the reaction SiH3SiH* → SiH3* + SiH* on Sc/Si-terminated ScSi(010) (axes c < a < b) | rev-vdW-DF2 (remark: the saddle has no imaginary mode on a rigid slab) | Si-Si distance in the transition state (breaking bond): 3.12 Å | net Bader charge on the adsorbate in the transition state: -1.49 e | zero-point correction to the forward barrier: -0.04 eV
reaction Si2H6* → 2 SiH3* on Ru/Si-terminated CsCl-type RuSi(110) precovered with 3.1 PF3 per nm², slab area 0.97 × 10⁻¹⁴ cm² per cell | rev-vdW-DF2 (remark: the barrier may be too low, as DFT didn't follow the whole path) | Si-Si distance in the transition state (breaking bond): 3.22 Å | magnitude of the transition state's imaginary frequency (rigid slab): 38 cm-1 | net Bader charge on the adsorbate in the transition state: 0.26 e | zero-point correction to the forward barrier: -0.02 eV